Simulation summary

An O_i center in monoclinic Ga2O3 (charge +1, spin 1/2, about C1 symmetry, nucleus: Ga with 4 O at 1.83 to 1.88 Å, 2.84 Å from the atom with the most spin) was studied in r2SCAN on HSE06 geometries, where its nuclear quadrupole coupling constant (NQCC) of gallium-69 equals 18.8 MHz and its N↑ − N↓ in the atom's Voronoi cell equals -0.002 electrons.
A Se_O center in monoclinic GaInO4Zn (space group P2/m) (Ga and Zn ordered in rows, charge +1, spin 1/2, on the O site with 2 Ga and 2 Zn at a mean 2.03 Å, about Cs symmetry, nucleus: Ga with 3 O at 1.81 to 1.88 Å and 1 Se at 2.33 Å, 2.33 Å from the atom with the most spin, mean of 2 alike) was studied in PBEsol on HSE06 geometries (remark: this charge is never the stable one; the sign means little, as η is near 1), where its nuclear quadrupole coupling constant (NQCC) of gallium-69 equals 27.2 MHz.
Within r2SCAN on HSE06 geometries, the H_i-N_i complex in α-GaN (charge +1, spin 1/2, about C1 symmetry, nucleus: Ga with 4 N at 1.91 to 1.92 Å, 1.91 Å from the atom with the most spin) is found to have a nuclear quadrupole coupling constant (NQCC) of gallium-69 of 20.7 MHz and a N↑ − N↓ in the atom's Voronoi cell of -0.005 electrons.